formula, functional, remark, result
gas-phase addition of H2S to WOF4 to form W(OH)(SH)F4, ωB97M-V//ωB97X-D3(BJ), not checked against measurements, ΔH‡(298 K) relative to separated reactants on the singlet surface 108.7 kJ mol⁻¹
interstitial W inside the layer in free-standing monolayer WSi2N4, HSE, the same atoms are lower as another defect; not checked against measurements, "E_f(q = 0), μ_W = μ(bcc W) 10.61 eV"